Relaxed structures from a DFT study of one Sc atom on free-standing monolayer GaSe with one Se vacancy in the upper face

They can include metastable forms and reference structures, such as a clean host or a free molecule. Learned potentials proposed many of the starting structures, and made any amorphous part.

A slab (Ga32ScSe31, net moment 1 μB), relaxed in r2SCAN+rVV10:
64
Lattice="15.0029 0 0 -7.5014 12.9929 0 0 0 19" pbc="T T F"
Se 14.981 0.007 6.882
Se 1.909 3.343 7.034
Se -5.557 9.645 6.985
Se 5.552 9.649 7.024
Se -3.651 12.968 7.009
Se 5.639 3.237 7.171
Se 9.399 3.224 7.161
Se -1.858 3.284 7.152
Se 0.001 6.484 7.178
Se 3.756 6.484 7.184
Se 7.507 6.472 7.177
Se 11.26 6.464 7.157
Se -1.886 9.743 7.178
Se 1.884 9.741 7.184
Se 3.725 12.947 7.16
Se 0.022 12.99 7.154
Ga 2.044 1.187 8.147
Ga 7.497 10.596 8.136
Ga 13.106 1.093 8.195
Ga 5.635 1.053 8.3
Ga 9.383 1.067 8.332
Ga 0.049 4.312 8.336
Ga 3.753 4.319 8.313
Ga 7.523 4.304 8.321
Ga 11.26 4.317 8.33
Ga -1.883 7.57 8.316
Ga 1.871 7.573 8.327
Ga 5.628 7.572 8.315
Ga 9.399 7.573 8.297
Ga -3.809 10.841 8.262
Ga -0.003 10.828 8.316
Ga 3.795 10.778 8.339
Sc -7.271 12.83 9.527
Ga 5.596 1.066 10.74
Ga 3.756 4.317 10.75
Ga 7.525 4.303 10.746
Ga -1.905 7.594 10.737
Ga 9.368 7.595 10.739
Ga -0.033 10.836 10.736
Ga -3.871 10.876 10.73
Ga 9.397 1.069 10.761
Ga 0.033 4.338 10.793
Ga 11.264 4.305 10.758
Ga 1.86 7.582 10.751
Ga 5.633 7.571 10.753
Ga 3.772 10.784 10.797
Ga 13.308 0.989 10.93
Ga 1.695 1.223 11.13
Ga 7.308 10.879 11.155
Se -1.951 9.782 11.843
Se 7.495 0.002 11.896
Se -1.851 3.238 11.927
Se 5.636 3.233 11.891
Se 9.395 3.228 11.925
Se -0.03 6.526 11.903
Se 3.754 6.484 11.873
Se 7.51 6.474 11.885
Se 11.241 6.483 11.89
Se 1.835 9.748 11.898
Se 3.778 12.97 11.921
Se 3.741 0.015 11.955
Se 9.367 9.705 11.985
Se 1.914 3.428 12.102
Se 5.486 9.601 12.118

A slab (Ga32ScSe31, net moment 1 μB), relaxed in r2SCAN+rVV10:
64
Lattice="15.0029 0 0 -7.5014 12.9929 0 0 0 19" pbc="T T F"
Se 3.937 0.008 6.328
Se -5.387 9.563 6.379
Se 1.984 3.328 6.491
Se -3.606 6.319 6.514
Se -1.683 9.672 6.472
Se -7.277 12.948 6.474
Se -1.769 3.154 6.581
Se 5.713 3.241 6.613
Se 0.103 6.461 6.608
Se 7.503 6.452 6.603
Se 9.449 3.161 6.69
Se 3.848 6.54 6.662
Se 2.006 9.747 6.749
Se 0.133 12.962 6.697
Se 3.868 12.932 6.83
Se 5.7 9.776 6.931
Ga -3.571 10.827 7.473
Ga 2.111 1.119 7.572
Ga 9.519 7.436 7.586
Ga 5.674 1.045 7.713
Ga 0.083 4.273 7.734
Ga 3.826 4.343 7.743
Ga -1.808 7.53 7.689
Ga 13.376 0.997 7.778
Ga 11.381 4.212 7.769
Ga 7.575 4.302 7.795
Ga 1.938 7.549 7.825
Ga 0.058 10.775 7.804
Ga 9.471 1.038 7.933
Ga 5.704 7.55 7.9
Sc 7.877 10.784 7.875
Ga 3.788 10.828 8.079
Ga -3.787 10.912 9.891
Ga 14.284 0.927 10.017
Ga 1.769 1.196 9.991
Ga 9.371 7.462 10.006
Ga 5.512 1.049 10.147
Ga -1.914 7.545 10.122
Ga 11.314 4.187 10.208
Ga 0.055 4.274 10.185
Ga 7.542 4.312 10.229
Ga 3.806 4.355 10.175
Ga -0.135 10.774 10.229
Ga 1.835 7.508 10.251
Ga 5.628 7.602 10.335
Se 8.962 9.966 10.334
Ga 9.351 1.017 10.368
Ga 6.61 11.389 10.366
Ga 3.531 10.772 10.527
Se -3.956 12.96 11.208
Se 13.243 3.003 11.301
Se 5.642 3.215 11.33
Se 1.961 3.256 11.323
Se -0.078 6.428 11.337
Se 11.243 6.451 11.287
Se -2.11 9.722 11.258
Se 9.405 3.237 11.424
Se 3.745 6.472 11.422
Se 7.573 6.512 11.373
Se -0.167 12.952 11.364
Se 1.629 9.605 11.487
Se 5.441 9.701 11.688
Se 3.412 12.824 11.795
Ga 13.326 0.49 12.672
